First-principles data

RPBE on rescaled PBEsol geometries gives an A-step kink (close-packed edge, square microfacet) on (111) terraces of Ir (Fm3̄m) (unreconstructed, from the vicinal (15 13 23) surface with kinks 12.2 Å apart and terraces 8.9 Å wide) (remark: the same calculation in r2SCAN+rVV10 missed its lab check; not converged with the slab's thickness or the k-mesh) a formation energy per kink of 228 meV, an average distance between independent, thermally generated kinks as estimated at 25 °C of 960 nm, an average distance between independent, thermally generated kinks as estimated at 200 °C of 36 nm and an average distance between independent, thermally generated kinks as estimated at 400 °C of 7.1 nm.